First-principles data

- interstitial oxygen in amorphous indium gallium zinc oxide (In:Ga:Zn = 1:3:6), at a site where it rests at charge 0 as a peroxide ion, with O bonded to Ga at 1.88 Å, Zn at 2.04 Å, and O bonded to Ga at 1.99 Å, Zn at 2.00 Å: HISS (remark: a learned potential made the glass; not checked against measurements, and a related check on crystals missed; a single hole may be bound too weakly; one site in one model; a lower form of another sort isn't counted) transition level below conduction band (0/-1) 0.64 eV, transition level below conduction band (-1/-2) 2.16 eV, transition level above valence band (0/-1) 2.88 eV, transition level above valence band (-1/-2) 1.36 eV